At the RPBE level, In8SbP3As4 in R3m (remark: doubtful: it includes the strain energy of another functional's geometry) shows an energy of mixing from In2PAs and In2SbAs in the R3m structure of 10.87 meV/atom.